crystal	space group	case	method	remark	result
rock salt GaN with As on 2.08% of the anion sites	-	σ = 0, Ga₄₈N₄₇As supercell	r2SCAN+rVV10	not checked against measurements	a-axis lattice constant 4.239 Å
SiH₃N(CH₃)₂* → SiH₂N(CH₃)₂* + H* on the Si-terminated NiSi₂(111) surface with 3.5 N(CH₃)₂/nm² preadsorbed	-	supercell area of 1.15 nm²	rev-vdW-DF2	this method missed its lab check on clean surfaces' barriers; it binds differently on the clean surface	ΔE_a,app (covered − clean), with gas-phase reference states 1.02 eV
ordered Mg₀.₅Zn₀.₅Se	P4̄m2	Fe substitutional on Zn, alloy with an ordered atomic arrangement	DFT-HSE06	this method missed its lab check on levels	300 K emission peak width (FWHM) for capture of a CBM electron by the +1 charge state 0.32 eV
α-quartz GeO2	P3121	F on O's site next to interstitial H, charge +1, spin 1/2, about C1 symmetry, nucleus: O with 2 Ge at 1.76 Å, 1.76 Å from the atom with the most spin	r2SCAN on HSE06 geometries	this charge is never the stable one	eQV_zz/h at the ¹⁷O nucleus -6.35 MHz; atomic spin population (Voronoi partitioning) 0.110 electrons
B1 magnesium monoxide	-	B substitutional on Mg next to a Na substitutional on Mg, charge +1, spin 1/2, about C1 symmetry, nucleus: O with 6 Mg at 2.10 to 2.17 Å, 2.68 Å from the atom with the most spin	DD-PBE0 on HSE06 geometries	-	¹⁷O hyperfine coupling (A_xx + A_yy + A_zz)/3 -19.6 MHz; ¹⁷O anisotropic HFCC A_aniso (A∥ = A_iso + 2A_aniso) -18.5 MHz; eQV_zz/h at the ¹⁷O nucleus -2.05 MHz; atomic spin population (Voronoi partitioning) 0.107 electrons
a-In-Ga-O (cation ratio In:Ga = 1:2)	-	O atom (bonded to 3 Ga; 2.88 Å from the defect) at an O vacancy holding one H (charge +1; as H on metal; the missing O was bonded to 3 Ga; nearest metals Ga at 1.6 Å, Ga at 2.8 Å, Ga at 2.9 Å, In at 3.1 Å and Ga at 3.5 Å)	HSE06 on r2SCAN geometries	such values missed their lab check; a learned potential made the glass	C_Q(¹⁷O) 5.38 MHz
interfacial Al at coincident Cu(111)/W(110)	-	interfacial solute density of one atom per 1.11 nm², 10:8 surface cells in coincidence at 5.3°, tungsten layer strained by -0.3% and -2.3%	RPBE	not checked against measurements; an idealized interface, with no sites tried inside the W	ΔE_seg for the most stable segregation site, bulk Cu substitutional reference (negative = attractive) -0.23 eV
amorphous In-Ga oxide (In:Ga = 1:1)	-	O atom (bonded to 2 In and 2 Ga; 2.85 Å from the defect) at an O vacancy (charge 0; the missing O was bonded to 3 In and 1 Ga; nearest metals Ga at 1.5 Å, In at 2.0 Å, In at 2.4 Å, In at 2.5 Å and Ga at 3.5 Å)	DFT-r2SCAN	such values missed their lab check; a learned potential made the glass	C_Q(¹⁷O) -3.18 MHz; electric-field-gradient (EFG) asymmetry η 0.56
the aqueous cleavage of the Ge-N bond of GeF3-NH2 (a cluster model of the oxidised surface of a nitride of Ge) by HF2⁻	-	3 further explicit waters, etchant at 1 mol/L, a second alternative to the lowest path found, associative path	r2SCAN-D4/SMD//B3LYP-D4	this method missed its lab check; rough, as a constrained structure stands in for a saddle	Gibbs free energy of activation ΔG‡ at 25 °C for the greatest climb from the reactants or any previously reached minimum 88.0 kJ/mol
the reaction H2* → 2 H* on Mo(110) precovered with 12.5 CO per nm²	-	1.12 nm² cell	r2SCAN+rVV10//rev-vdW-DF2	not checked against measurements	reaction energy for separately adsorbed reactants and products -1.59 eV
non-crystalline In–Ga–Zn oxide with [In]:[Ga]:[Zn] = 3:1:1	-	O atom (neighbours Ga at 1.92 Å (which has 3 O), Zn at 1.96 Å (4 O), In at 2.06 Å (5 O), In at 2.31 Å (5 O); 2.42 Å from the defect) at an O vacancy with one H 2.9 Å away (charge 0; as H on metal; the missing O was bonded to 2 In, 1 Ga and 1 Zn; the metals nearest to the vacant site are Ga at 1.6 Å, In at 2.2 Å, In at 2.3 Å, Zn at 2.4 Å and Ga at 3.2 Å)	LAK on r2SCAN geometries	a learned potential made the glass; the structure isn't a minimum in HSE06; it may ionize in a larger cell; this form is never the stable one in HSE06	local s spin magnetization inside the PAW sphere 0.007 electrons; spin-up minus spin-down p occupancy of the atom's PAW sphere 0.071 electrons
cluster of 6 Ni atoms on a single layer of 1T-PtSe₂	-	adsorption only, no surface reaction	HSE06+D3(BJ)//r2SCAN+rVV10	the same calculation in r2SCAN+rVV10 missed its lab check; a larger cell may hold a lower, longer shape; rests on an intact structure that is metastable against reacting with the surface; the program warned about an electronic state; the flat form isn't level	total energy difference, heaped or upright configuration minus flat-lying configuration -0.32 eV
amorphous In-Ga-Zn oxide (In:Ga:Zn = 1:1:2)	-	O atom (bonded to 2 In and 1 Ga at 1.84 to 2.13 Å), defect-free, quenched sample 7	DFT-r2SCAN	such values missed their lab check; a learned potential made the glass	C_Q(¹⁷O) 5.12 MHz; electric-field-gradient (EFG) asymmetry η 0.19
adsorbed Al(CH₃)₃ on Al₃Sc(111) (mixed Al/Sc termination, I precoverage 5.2 nm⁻²)	-	supercell area of 1.16 nm²	rev-vdW-DF2	this method missed its lab check on clean surfaces; it binds differently on the clean surface	shift in adsorption energy vs. the clean surface (positive if weaker) 0.50 eV
zero-bias (short-circuit) wurtzite GaN(0001) capacitor with two VO₂-terminated SrVO₃(001) contacts	-	8-cation-layer film, SrVO₃ (cubic perovskite) strained to the film lattice, abrupt monodomain model	HSE06 band edges on the r2SCAN+rVV10 line-up	this method missed its lab check; an electrode reconstructed; sensitive to spin; a band edge is near the Fermi level in r2SCAN+rVV10, so carriers may spill into the film; in GaN, electron barriers came out too high and hole barriers too low	n-type Schottky barrier with polarisation pointing away from the interface 1.84 eV; electron injection barrier at the electrode to which the polarization points 0.26 eV; hole barrier height for polarization directed away from the interface 1.43 eV; p-type Schottky barrier with polarisation pointing towards the interface 3.01 eV
non-crystalline In–Ga–Zn oxide with [In]:[Ga]:[Zn] = 1:4:1	-	O atom (neighbours Ga at 1.90 Å (which has 4 O), Ga at 1.92 Å (4 O), In at 2.08 Å (4 O); 2.44 Å from the defect) at an O vacancy (charge 0; the missing O was bonded to 3 Ga; nearest metals Ga at 1.4 Å, Ga at 1.7 Å, Ga at 2.0 Å, Ga at 3.3 Å and Ga at 3.7 Å)	DFT-r2SCAN	such values missed their lab check; a learned potential made the glass; includes a lasting rearrangement of the glass	C_Q(¹⁷O) 6.42 MHz; electric-field-gradient (EFG) asymmetry η 0.37
a-In-Zn-O (cation ratio In:Zn = 5:1)	-	In atom (bonded to 4 O and 1 H; to 5 O without the defect; 2.17 Å from the defect) at interstitial H (charge -1; as H on metal; nearest metals Zn at 1.7 Å, In at 2.2 Å, In at 2.4 Å, Zn at 3.1 Å and In at 3.1 Å)	DFT-r2SCAN	not checked against measurements; a learned potential made the glass; usually not the lowest form at this charge; includes a lasting rearrangement of the glass; without the cell's charged background, about 0.2 eV higher per unit of positive charge; with the core hole its sign may differ	initial-state In 1s binding energy relative to the average for indium in the defect-free film -0.38 eV; In 1s binding energy shift without final-state effects, relative to the same atom in the absence of the defect 0.14 eV
amorphous In-Ga oxide (In:Ga = 1:5)	-	O atom (bonded to 1 In and 2 Ga at 1.80 to 2.18 Å), defect-free, quenched sample 6	HSE06 on r2SCAN geometries	such values missed their lab check; a learned potential made the glass	C_Q(¹⁷O) 5.45 MHz
α-aluminum(III) oxide	-	Ga substitutional on Al next to the O self-interstitial, charge +1, C1 symmetry, local vibrational mode: the only one, mainly a stretch of O-O	PBEsol at r2SCAN's lattice	its lab check passed, but had no case like this	harmonic wavenumber ν̃ 1111 cm-1
insertion reaction HfCl₄ + SiHCl → Hf(SiHCl₂)Cl₃ in the gas phase	-	-	CCSD(T)//ωB97X-D3(BJ)	the same calculation in ωB97M-V missed its lab check on transition metals' reaction enthalpies; the bond is only partly broken in the product	enthalpy of reaction at 298 K -82.4 kJ/mol
the first intermediate in the aqueous cleavage of the Si-N bond of Si(NH2)(OH)2-NH2 (a cluster model of silicon nitride) by HF with HCl	-	3 further explicit waters, etchant at 1 mol/L, its parts already together, associative path; at this point: adduct	ωB97M-V/SMD//B3LYP-D4	-	Wiberg bond index of the Si–N bond to the leaving group 0.43; intrinsic atomic orbital partial charge on the central silicon atom 1.87 e; intrinsic atomic orbital (IAO) charge of the departing nitrogen -0.77 e; Wiberg bond order (WBO) of the new silicon–fluorine bond 0.51
a-In-Zn-O (cation ratio In:Zn = 2:1)	-	In atom (bonded to 5 O; to 6 O without the defect; 2.61 Å from the defect) at an O vacancy (charge +2; the missing O was bonded to 3 In and 1 Zn; nearest metals In at 2.3 Å, In at 2.5 Å, In at 2.6 Å, In at 2.8 Å and Zn at 2.9 Å)	DFT-r2SCAN	such values missed their lab check, which had only other elements; a learned potential made the glass; includes a lasting rearrangement of the glass	¹¹⁵In C_Q 193 MHz; electric-field-gradient (EFG) asymmetry η 0.58
gas-phase dissociative ionization e⁻ + MgCp(OtBu) → Mg(OtBu) + Cp⁺ + 2 e⁻	-	-	PBE0-D3(BJ)//ωB97X-D3(BJ)	not checked against measurements	thermochemical threshold at 0 K 11.64 eV
m-zirconium(IV) oxide	-	F substitutional on O, Wyckoff 4e, neighbour shell 3 × Zr + 1 × O, d_avg = 2.21 Å	DFT-HSE06	this method missed its lab check on levels	zero-phonon line for hole capture in charge state 0 5.13 eV; Franck–Condon shift for hole capture at charge 0 0.84 eV; average phonon energy for hole capture in charge state 0 69 meV; lower bound on the Huang–Rhys factor S for hole capture in charge state 0 12.2; classical energy barrier for hole capture by multiphonon emission at charge 0 5.49 eV; luminescence band maximum for radiative capture of a hole by the defect with charge 0 4.29 eV